First-principles data

According to BLYP, wurtzite AlN in P63mc has a CBM effective mass of 0.30 m₀.

At the GGA-PBEsol level, V7Fe6 in R-3m shows a unit-cell edge length a of 4.659 angstrom, a c of 24.27 angstrom, a crystal density of 7.552 g/cm^3, an average nearest-neighbor distance ⟨dNN⟩ of 2.357 angstrom and a smallest interatomic separation of 2.288 angstrom.

At the HSE12 level, a neutral Zn-on-Pd antisite (site 4 of 4) in Pd9ZnBi2 in P4/mmm (24-atom cell) shows a DOS near EF (about ±0.4 eV) of 0.239 states/eV per atom.

At the evGW0@r²SCAN level, RhAuGeSeS3 in C2/m, #12 shows a calculated bandgap energy of 1.01 eV.